Calculated properties

Calculations on the reaction O-H* + Hf(NMe2)4 → O-Hf(NMe2)3* + HNMe2 (Hf(NMe2)4 = tetrakis(dimethylamido)hafnium) at a full inhibitor layer of butanoic acid (bound by nPrCOOH + OH* → C4H7O2* + H2O; 3.4 per nm²) on amorphous SiO2 with 4.1 OH per nm² (1.45 nm² cell) with rev-vdW-DF2//r²SCAN+rVV10 (remark: not checked against measurements; one patch of a glass that a learned potential made; the slab has a lower form) yield a ΔE, separated reactants → adsorbed products of -0.22 eV and an E(separated products) − E(separated reactants) of -0.18 eV.
Calculations on BC* dissociation into B* and C* on Rh(111) with r²SCAN+rVV10//rev-vdW-DF2 (remark: not checked against measurements; the slab's lower magnetic state isn't used) yield a ΔEr (each adsorbed species calculated separately) of -0.42 eV.
With r²SCAN+rVV10//rev-vdW-DF2, we obtain for RuOF(ads) → RuO(ads) + F(ads) on Ru(0001) at a B precoverage of 23.6 nm⁻² (periodic surface cell of 1.02 square nanometres) (remark: this method puts whole depositions too far uphill; a pose with a barely broken bond is lower; an adsorbed state may be short-lived; the surface itself rearranges; the layer rearranges into a lower form than its reference; the layer has a lower arrangement that the search missed; the search may have missed a lower arrangement of the layer) a ΔEr (each adsorbed species calculated separately) of -0.84 eV.
With rev-vdW-DF2, we obtain for the elementary step CH3C(CH2)(CH3)NH2* → CH3C(CH2)CH3* + NH2* on TiN(100) with mixed N/Ti termination (remark: not checked against measurements) a ΔEr (each adsorbed species calculated separately) of 0.14 eV.
Calculations on the reaction CH2CH2CHC* → CHCH2CHC* + H* on Ir(211) with optB88-vdW//rev-vdW-DF2 (remark: not checked against measurements) yield a ΔEr (each adsorbed species calculated separately) of -0.25 eV.
With rev-vdW-DF2, we obtain for the Co(CO)* ⟶ Co* + CO* dissociation on the mixed Al/Co-terminated (110) facet of CoAl (remark: this method puts whole depositions too far uphill; the program warned about an electronic state) a ΔEr (each adsorbed species calculated separately) of -0.53 eV.
With rev-vdW-DF2//r²SCAN+rVV10, we obtain for the reaction Ge (adatom) + Si (top layer) → Ge (top layer) + Si (adatom) (an adatom's exchange into the top layer) on clean Si0.75Ge0.25(001)-(2×1) strained to Si (−1.0%) (2.36 nm² simulation cell) (remark: not checked against measurements; one random arrangement of the alloy) a reaction energy ΔE of 0.29 eV.
With HSE06-D3(BJ)//r²SCAN+rVV10, we obtain for the reaction aniline → NHPh* + H* (by N-H scission, opening one of the surface's Si-Si bonds) on Si(110), with one H on each top Si atom (1.25 nm² cell) (remark: not checked against measurements) a ΔE, separated reactants → adsorbed products of -0.05 eV.